DFT results

BLYP run on P1 Pd1 Sr1 (No. 194), (112̄0) face, 8.2 Å thick finished: work function = 3.30 eV
HISS run on Cs1 Hf4 K3 Te8 (No. 160) finished: volume = 31.8 Å³/atom
DFT-PBEsol run on La1 Lu1 O6 Sc2 (No. 44), N incorporated on the O sublattice (NO) (site 3 of 3), 1 out of 18 finished: substitution energy = 5.55 eV
DFT-PBEsol run on Ag2 Ba3 Cu1 In3 Mg6 (No. 42) finished: density = 4.865 g/cm³, mean distance to the nearest neighbour = 2.888 Å, lattice constant a = 6.915 Å, lattice constant b = 20.82 Å, lattice constant c = 11.20 Å, mean distance from Ag to its 5 nearest neighbours = 2.789 Å
SevenNet-0 (machine-learned potential) run on In2Al5P2As5 (Cm), Hg substituting for In (next to 4 As), 1 in 6 finished: substitution energy = 0.76 eV
DFT-PBEsol run on YPtAs (P63/mmc), Ca substituting for Y (site 2 of 2), 25% Ca finished: density of states within about 0.4 eV of the Fermi level = 0.335 states/eV per atom
DFT (LDA) run on Nb1 S3 Se3 Ta3 (No. 6) (remark: doubtful: it includes the strain energy of another functional's geometry) finished: energy of formation = -1.02 eV/atom
PET-OMAD-S (machine-learned potential) run on Ni1 Rh2 Si2 Y1 (No. 74), neutral antisite Rh on the Si sublattice (RhSi), 36-site supercell, all Δμ = 0 relative to the elemental phases finished: defect formation energy = 2.05 eV
DFT-PBEsol run on Ni5 Sc4 Zr1 (No. 123), (101) face, 6.1 Å thick finished: work function = 3.84 eV
DFT-PBEsol run on Ag5 Bi1 Te6 (No. 12), neutral antisite Te on the Ag sublattice (TeAg) (site 1 of 3), 36-site supercell, all Δμ = 0 relative to the elemental phases finished: defect formation energy = 0.14 eV
DFT-HSE06 run on CaMg8Rh4 (C2/m), neutral Mg vacancy (next to 6 Mg and 4 Rh), 26-atom cell finished: density of states within about 0.4 eV of the Fermi level = 0.363 states/eV per atom
DFT-PBEsol run on Hf1 Pt16 Zr1 (No. 12) finished: density of states within about 0.4 eV of the Fermi level = 0.841 states/eV per atom, energy of mixing from HfPt8 and ZrPt8 in the I4/mmm structure = 0.037 meV/atom
DFT-r2SCAN run on Bi2 O6 Pd1 Sr1 (No. 146), Na incorporated on the Sr sublattice (NaSr), 1 out of 4 finished: lattice constant a = 5.850 Å, lattice constant c = 14.98 Å, mean distance from the doped site to its 6 nearest neighbours = 2.406 Å, change in volume per atom = -1.119 %
optB88-vdW run on Ir1 Si1 Zr1, (100) film, t ≈ 13 Å, outermost Si atoms replaced with Ge finished: work function = 4.57 eV
DFT-r2SCAN run on BaPb2F5I (P4/nmm), (100) surface, 12.0 Å film finished: electron affinity = 3.21 eV
DFT-r2SCAN run on I3 O1 W1 (No. 136), neutral interstitial Cu atom (Cuᵢ), 40 atoms/cell (remark: doubtful: the cells may be in different spin or electronic states, so their differences needn't come from the stated change) finished: density of states within about 0.4 eV of the Fermi level = 0.242 states/eV per atom
SCAN+rVV10 run on Ga1 Rh5 S8 (No. 22) finished: density of states within about 0.4 eV of the Fermi level = 0.494 states/eV per atom
WC run on Au1 Ni1 Pt4 (No. 123) (remark: doubtful) finished: spin polarisation near the Fermi level = -17.69 %
r²SCAN+SOC run on Ge2 Y3 (No. 127) (remark: doubtful: it includes the strain energy of another functional's geometry) finished: energy of formation = -0.91 eV/atom
DFT-r2SCAN run on Ge1 Si5 (No. 155), (101̄1) face, 11.1 Å slab, dangling bonds saturated with H finished: calculated band gap = 1.42 eV
optB86b-vdW run on Ge2 Ir1 Ni1 (No. 26), (010) face, 11.9 Å thick finished: density of states within about 0.2 eV of the Fermi level = 0.351 states/eV per atom
rVV10 run on cobalt(III) chloride (No. 162), sheet, N = 2 layers finished: ionization energy = 6.72 eV
DFT-r2SCAN run on Nb1 O6 Sn1 Ta1 (No. 5) finished: calculated band gap = 2.11 eV
SOGGA run on yttrium nickelate (No. 167), neutral vacancy on the Y sublattice (VY), 40 atoms/cell finished: density of states within about 0.4 eV of the Fermi level = 0.412 states/eV per atom, net spin moment of the cell = 3.076 μB, largest spin moment on one atom = 0.369 μB
DFT-HSE06 run on Al2 Cu4 Sc1 Ti1 (No. 70) finished: density of states within about 0.4 eV of the Fermi level = 0.249 states/eV per atom
DFT-r2SCAN run on cubic perovskite BaNbO₃, Al incorporated on the Nb sublattice (AlNb), 1 out of 7 finished: lattice constant a = 4.070 Å, mean distance from the doped site to its 6 nearest neighbours = 1.987 Å, change in volume per atom = -2.186 %
DFT-PBEsol run on La5 Sc1 Zn4, (110) film, t ≈ 8 Å, outermost Zn atoms replaced with Cu finished: mean distance to the nearest neighbour = 3.024 Å, height between the outermost atoms = 5.192 Å, distance from a replaced site to the nearest atom of the rest of the film = 2.881 Å
DFT-r2SCAN run on Ga1 Hf1 N1 V1 (No. 164), neutral antisite Hf on the Ga sublattice (Hf_Ga), 32 atoms/cell finished: mean outward shift of the defect site's first shell of neighbours = 0.041 Å, largest shift of a host atom = 0.110 Å
DFT-r2SCAN run on Rh2 W1 (No. 141) finished: density of states within about 0.4 eV of the Fermi level = 0.720 states/eV per atom
vdW-DF2 run on Mn1 Se4 Ti1 (No. 12), sheet, N = 2 layers finished: work function = 5.61 eV
DFT-r2SCAN run on Ag3 Br2 Cl2 (No. 2), (110) face, 9.2 Å thick finished: mean distance to the nearest neighbour = 2.570 Å, distance between the film's outermost nuclei = 9.204 Å, shortest distance between two atoms = 2.507 Å
DFT (LDA) run on Ga2 Sn1 Ti5 (No. 69), neutral vacancy on the Sn sublattice (VSn), 32 atoms/cell finished: density of states within about 0.4 eV of the Fermi level = 1.124 states/eV per atom